DFT results

compound  case  method  remark  result
amorphous HfO2 with 6.7 OH per nm²  reaction Mo(PhEt)2 → Mo(PhEt)* + PhEt (Mo(PhEt)2 = bis(ethylbenzene)molybdenum), 1.19 nm² cell  r2SCAN+rVV10  not checked against measurements; one patch of a glass that a learned potential made  reaction energy (from the separated reactants to the adsorbed products) -0.11 eV; reaction energy (from the separated reactants to the separated products) 0.69 eV; desorption energy of the gaseous product 0.80 eV
pristine TiN(100)  reaction [C4H9S]* + InMe3 → Me* + [C4H9S]InMe2 (InMe3 = trimethylindium) at a full inhibitor layer of butanethiol (bound by BuSH → C4H9S* + ½ H2; 5.6 per nm²), in-plane cell area 1.78 nm², pressure of the gas 10 Pa  transition-state theory on rev-vdW-DF2//r2SCAN+rVV10  not checked against measurements; from a constrained structure, not a true saddle; the constraint may raise the top; the reference layer relaxed to a lower form; with estimated vibrations  log10 of the reaction probability per collision (250 °C) -24.0